GGA-PBE gives lithium-site cadmium (site 2 of 5) in trigonal Li$_5$CuCl$_6$ [No. 156] (1 in 15) a lattice constant a of 3.948 Å, a lattice parameter c of 19.20 Å, an average distance from the dopant site to its 4 nearest neighbors of 2.811 Å and a per-atom volume change ΔV/V$_0$ of 3.191 %.

r²SCAN gives a (0001)-cut slab of Co (cobalt) (about 8 Å thick, with Cu for the outermost Co) a work function of 4.98 eV.

r²SCAN+rVV10 predicts that Ge substituting for Sc in InScGa2O6 [R3] (1 in 4) has a ΔE$_{sub}$ of 7.20 eV.

Experiment gives InTe (I4/mcm) a formation enthalpy of -17.2 kcal/mol (298 K). r²SCAN predicts that tetragonal InTe (indium monotelluride) [No. 140] has an E$_{form}$ of -0.39 eV/atom.

vdW-DF-cx predicts that the (110) surface of LaBi2 [Cmce] (9.2 Å film) (remark: doubtful: it includes the strain energy of another functional's geometry) has a surface formation energy of 0.97 J/m2.

GGA-PBE gives the (010) surface of orthorhombic NbMnB$_2$ [No. 38] (9.6 Å film) a total magnetic moment per atom of 0.49 μ_B/atom.

GGA-PBEsol predicts that the (010) surface of orthorhombic HfFeSi [No. 62] (7.9 Å film) (remark: doubtful) has a surface formation energy of 2.87 J/m2.

GGA-PBEsol gives neutral antisite thallium on the nickel sublattice in tetragonal Ni$_2$TlS$_2$ [No. 139] (25-atom cell) a density of states within about 0.4 eV of the Fermi energy of 0.784 states/eV per atom.

PBE+D3(BJ) gives TiSnS4 [P2/m] a lattice constant a of 5.588 Å, a unit cell dimension b of 3.524 Å, a lattice parameter c of 6.246 Å, a density ρ of 3.981 g cm⁻³, an average nearest-neighbor distance of 2.467 Å and an angle β between the conventional lattice vectors a and c of 91.22 deg.

MACE-MPA-0 (machine-learned potential) predicts that the (001) surface of tetragonal LiInO$_2$ (lithium indium oxide) [No. 141] (4.8 Å film) has a surface formation energy of 0.76 J/m2.

GGA-PBEsol predicts that the (110) surface of B2 WMo [Pm-3m] (17.8 Å film) has a work function of 4.71 eV.

r²SCAN gives F substituting for O in TiO2 [P3121] (1 in 18) a total magnetization of the cell of 0.926 μ_B and a highest spin moment of any atom of 0.202 μ_B.

GGA-PBEsol predicts that HfTiTa2Si8 [Cm] has a density of states within about 0.4 eV of the Fermi energy of 0.404 states/eV per atom and an energy of mixing ΔE$_{mix}$ (reference states: TiTaSi$_4$ and HfTaSi$_4$, both in space group C2/m) of 1.643 meV per atom.

r²SCAN predicts that tellurium-site iodine (site 2 of 2) in trigonal Zr$_2$SSe$_2$Te [No. 156] (1 in 8) has a density of states within about 0.4 eV of the Fermi energy of 0.312 states/eV per atom.

HSE06@PBE predicts that the (010) surface of GeSe2O6 [P21/c] (7.0 Å film) has an E$_{vac}$ − E$_{CBM}$ of 3.59 eV.

SevenNet-l3i5 (machine-learned potential) gives a neutral aluminum monovacancy in monoclinic Ga$_2$Al$_2$SiO$_8$ [No. 12] (26-atom cell, from the pure elements) a ΔE$_f$ of 12.03 eV.

WC gives the (10$\bar{1}$0) surface of wurtzite boron phosphide [No. 186] (11.0 Å film) an E$_{vac}$ − E$_{CBM}$ of 4.27 eV.

Experimentally, LiH (Fm-3m) has a formation enthalpy of -21.666 kcal/mol, or -0.46976 eV/atom (NaCl type). PBE+D4 gives LiH [Fm-3m] an E$_{form}$ of -0.49 eV/atom.

DFT-LDA predicts that iodine-site tellurium in beta-silver(I) iodide (1 in 18) (remark: doubtful: it includes the strain energy of another functional's geometry) has a ΔE$_{sub}$ of 1.47 eV.

DFT-LDA predicts that the (100) surface of AuCu [Pmmn] (5.6 Å film) has a density of states within about 0.2 eV of the Fermi energy of 0.279 states/eV per atom.

r²SCAN predicts that nitrogen-site carbon (next to 2 Ga and 2 Sc) in monoclinic ScGa$_3$Al$_2$N$_6$ [No. 8] (8.33% C) has a lattice constant a of 11.80 Å, a unit cell dimension b of 3.200 Å, a lattice parameter c of 7.671 Å, an average distance from the dopant site to its 4 nearest neighbors of 2.030 Å and a per-atom volume change ΔV/V$_0$ of 1.047 %.

SevenNet-0 (machine-learned potential) predicts that the (11$\bar{2}$0) surface of rhombohedral InAlPAs [No. 160] (4.1 Å film) has a surface formation energy of 0.47 J/m2.

GGA-PBE gives a neutral As vacancy (site 1 of 3) in Al4As3Bi [P3m1] (32-atom cell, from the pure elements) (remark: doubtful: it includes the strain energy of another functional's geometry) a ΔE$_f$ of 3.21 eV.

r²SCAN+rVV10 gives a two-dimensional structure of β-hafnium nitride bromide (3 layers) a computed electronic band gap of 2.17 eV.

Experiment gives bulk GeSe2 (amorphous) an optical gap of 2.18 eV (298 K, Tauc gap). GGA-PBEsol predicts that the (110) surface of GeSe2 [Pa-3] (9.6 Å film) has a computed electronic band gap of 0.50 eV.

PET-MAD-S 1.6 (machine-learned potential) predicts that niobium-site lead in orthorhombic TaNbC$_2$ [No. 51] (1 in 8) has a ΔE$_{sub}$ of 7.13 eV.

GGA-PBEsol gives Al3NPSb [Cm] an E$_{form}$ of -0.49 eV/atom.

r²SCAN gives a neutral Cu interstitial in Th2Cu [I4/mcm] (24-atom cell) a largest host-atom relaxation distance of 0.827 Å.

Experiment gives In2O3 (R-3c) a bulk modulus of 215.1 GPa (hexagonal). r²SCAN predicts that corundum-type indium(III) oxide [No. 167] has a K$_0$ of 177 GPa.

DFT-LDA predicts that the (11$\bar{2}$0) surface of hexagonal InBi (indium bismuthide) [No. 194] (6.5 Å film) (remark: doubtful: it includes the strain energy of another functional's geometry) has a surface formation energy of 0.54 J/m2.

PBE0@PBE predicts that the (010) surface of monoclinic PbZnS$_2$ [No. 8] (7.6 Å film) (remark: doubtful: the cells may differ in a second way, such as a distortion that only some of them made, so their differences needn't come from the stated change) has a computed electronic band gap of 3.57 eV.

PBE+D3 gives a bismuth substitutional in trigonal tellurium (1 in 27) a computed ε(lowest unoccupied) − ε(highest occupied) of 0.000 eV.